Simulation summary

With r2SCAN + a Boltzmann size-effect model, we obtain for delta-Pd₂Al₃ ((112̄0)-oriented single crystal, current direction [0001], completely diffuse boundary scattering at the surfaces) (remark: not checked against measurements; its bulk resistivity comes from a calculation that missed its lab check) a film resistivity ρ at t = 5 nm, T = 295 K of 18.6 μΩ cm, a film resistivity ρ at t = 10 nm, T = 295 K of 14.2 μΩ cm and a film resistivity ρ at t = 20 nm, T = 295 K of 11.3 μΩ cm.